First-principles data

formula & case & method & remark & log10 of the Ru(0001)/SiO₂ uptake rate ratio at 250 °C & log10 of the Ru(0001)/SiO₂ uptake rate ratio at 350 °C \\
\hline
Ru(0001) (clean) vs. a-SiO₂ (4.1 OH nm⁻²) & initial uptake of (2,4-dimethylpentadienyl)(ethylcyclopentadienyl)ruthenium after the inhibitor aniline (100 Pa; a full layer wherever it stays), P_prec = 10 Pa & transition-state theory on rev-vdW-DF2//r²SCAN+rVV10 (no better than guessing on published processes) & this method missed its lab check on sticking probabilities; first steps on ideal surfaces, not a film's selectivity; one patch of a glass that a learned potential made; the slab has a lower form; this approach missed its lab check on selectivity; uptake on Ru(0001) may be too high; uptake on SiO2 is rough & 7.7 & 5.7 \\